Simulation summary

Calculations on CaNi<sub>2</sub>Sn (R-3m, no. 166) with r2SCAN meta-GGA yield a mean imaginary dielectric constant ε₂ due to interband transitions at wavelengths of 800 to 2500 nm of 7.1.